First-principles data

CrB-type VB [Cmcm], biaxially strained by +2.4% in the (100) plane | optB88-vdW | electronic density of states near the Fermi level (within about 0.2 eV) 0.341 states/eV per atom | average Fermi velocity 3.788 10⁵ m/s | energy relative to the unstrained structure 19.23 meV per atom | mean biaxial stress (tension positive) 13.46 GPa
Tl2ZnF4 [I4/mmm] | PET-MAD-S 1.6 (machine-learned potential) | volume per atom 16.7 Å³/atom